First-principles data

Formula & System & Functional & Remark & C 1s BE (vs. E$_{vac}$ of the adsorbate-free surface, one-point calibration to experiment) [eV] \\
\hline
(101)-oriented α-cristobalite SiO$_{2}$ with a single-silanol surface concentration of 4.9 × 10¹⁴ cm⁻² & C atom (in CHCoO2; bonded to H, 2 O and Co) of the adsorbed product of the step O-Co(C5H5)* + HCOOH → O-Co(O2CH)* + CpH (earlier: CoCp2 binds at O-H and loses Cp as CpH), adsorption density 0.61 nm⁻² & r2SCAN ΔSCF on r2SCAN+rVV10 geometries & its lab check passed, but had no case like this; the product may have lower forms; less sure, as electrons probably drifted into a level that the hole pulls down & 294.39 \\
(0001)-oriented wurtzite-phase ZnO, surface-hydroxylated to 5.6 bridging OH groups/nm² & C atom (bonded to 3 H and N; C-N 1.46 Å; one of 4 alike) of intact adsorbed Hf(NMe2)4, adsorption density 0.92 nm⁻² & r2SCAN ΔSCF on r2SCAN+rVV10 geometries & its lab check passed, but had no case like this; the slab has an unscreened polarization field; the slab's own field lowers the top's lines by roughly 0.2 eV against the substrate's; a bond of the surface opens & 288.53 \\
clean anatase TiO$_{2}$(101) & C atom (bonded to 3 H and N; one of 2 alike) of intact adsorbed HNMe2, adsorption density 0.86 nm⁻² & PBEsol ΔSCF on r2SCAN+rVV10 geometries & - & 291.28 \\
a-HfO$_{2}$ functionalized with OH at 6.7 groups/nm² & C atom (in C9H21O3Ti; bonded to H, O and 2 C; one of 3 alike) of the adsorbed product of the step O-H* + Ti(OiPr)4 → O-Ti(OiPr)3* + iPrOH, adsorption density 0.84 nm⁻² & PBEsol ΔSCF on r2SCAN+rVV10 geometries & its lab check passed, but had no case like this; one small patch, and a learned potential made the glass; the product may have lower forms & 290.77 \\
hydroxylated α-Al2O3(0001), with 15.3 bridging OH per nm² & C atom (in a molecule with no bond to the surface; bonded to 2 H, O and C; one of 3 alike) of intact adsorbed (3-aminopropyl)triethoxysilane, coverage 0.73 per nm² & HSE06 ΔSCF on r2SCAN+rVV10 geometries & its lab check passed, but had no case like this & 291.43 \\